crystal, symmetry, case, theory, formation energy from the elements [eV/atom]
HfSnSi2O8, "Cm, monoclinic", -, MACE-MPA-0 (machine-learned potential), -2.65
GdLuO3, "Pnma, orthorhombic", -, SevenNet-l3i5 (machine-learned potential), -3.54
ZrTiSi2, "P21/m, monoclinic", -, LDA, -0.91
GeSb2Se4, "R3m, rhombohedral", "nanosheet, 1 monolayer", rev-vdW-DF2, -0.20